NaCl-type ytterbium telluride / r²SCAN+rVV10 / number of 5d electrons per ytterbium atom in filled states: 1.7 / number of 4f electrons per ytterbium atom in filled states: 13.9 / Yb 4f-band center vs. E_F (occupied states): -0.23 eV / number of 5s electrons per tellurium atom in filled states: 1.5 / Te 5s-band center vs. E_F (occupied states): -12.15 eV / number of 5p electrons per tellurium atom in filled states: 4.5
EuK6Br8 [Fm-3m, No. 225] / r²SCAN+rVV10 / number of 3p electrons per potassium atom in filled states: 6.0 / DOS-weighted average of E − E_VBM over occupied K 3p states: -15.34 eV / number of 5d electrons per europium atom in filled states: 1.2 / number of 4f electrons per europium atom in filled states: 7.0 / DOS-weighted average of E − E_VBM over occupied Eu 4f states: -0.03 eV / number of 4p electrons per bromine atom in filled states: 5.7
Gd2SrO4 [Fd-3m, No. 227] / r2SCAN / number of 5d electrons per gadolinium atom in filled states: 1.2 / DOS-weighted average of E − E_VBM over occupied Gd 5d states: -2.05 eV / number of 4f electrons per gadolinium atom in filled states: 7.1 / DOS-weighted average of E − E_VBM over occupied Gd 4f states: -2.06 eV / number of 2p electrons per oxygen atom in filled states: 5.0 / DOS-weighted average of E − E_VBM over occupied O 2p states: -1.55 eV
Ta2Ag2BaO7 [I4/mmm, No. 139] / r2SCAN / number of 2p electrons per oxygen atom in filled states: 5.0 / DOS-weighted average of E − E_VBM over occupied O 2p states: -2.64 eV
C15H16O2S2 [P-1] / r²SCAN+rVV10 / number of 3p electrons per sulfur atom in filled states: 4.0 / DOS-weighted average of E − E_VBM over occupied S 3p states: -2.62 eV
Zn2Gd2SbAsO2 [P4mm, No. 99] / r2SCAN / number of 5s electrons per antimony atom in filled states: 1.7 / DOS-weighted average of E − E_VBM over occupied Sb 5s states: -9.54 eV / number of 5p electrons per antimony atom in filled states: 4.4 / DOS-weighted average of E − E_VBM over occupied Sb 5p states: -2.73 eV / number of 4s electrons per arsenic atom in filled states: 1.7 / DOS-weighted average of E − E_VBM over occupied As 4s states: -11.30 eV
Mg4Ni [Ibam] / r2SCAN / number of 3d electrons per nickel atom in filled states: 9.2 / Ni 3d-band center vs. E_F (occupied states): -1.65 eV
WCs2Cl2F4 [C2/m, No. 12] / r²SCAN+U+rVV10 / number of 2p electrons per fluorine atom in filled states: 5.6 / DOS-weighted average of E − E_VBM over occupied F 2p states: -4.62 eV
AlCrRu2 [P4/mmm, No. 123] / r2SCAN / number of 4d electrons per ruthenium atom in filled states: 7.4 / Ru 4d-band center vs. E_F (occupied states): -2.48 eV / number of 3d electrons per chromium atom in filled states: 4.8 / Cr 3d-band center vs. E_F (occupied states): -2.20 eV / number of 3p electrons per aluminum atom in filled states: 2.1 / Al 3p-band center vs. E_F (occupied states): -3.49 eV
PtPd8Te2 [C2/m, No. 12] / r2SCAN / number of 5p electrons per tellurium atom in filled states: 3.8 / Te 5p-band center vs. E_F (occupied states): -5.03 eV
Na4USe5 [I4/m] / r²SCAN+rVV10 / number of 6d electrons per uranium atom in filled states: 2.9 / number of 5f electrons per uranium atom in filled states: 2.8 / DOS-weighted average of E − E_VBM over occupied U 5f states: -1.05 eV / number of 4p electrons per selenium atom in filled states: 4.7 / DOS-weighted average of E − E_VBM over occupied Se 4p states: -1.53 eV
InPd3Sc2 [P-3m1, No. 164] / r2SCAN / number of 5p electrons per indium atom in filled states: 2.5 / In 5p-band center vs. E_F (occupied states): -2.94 eV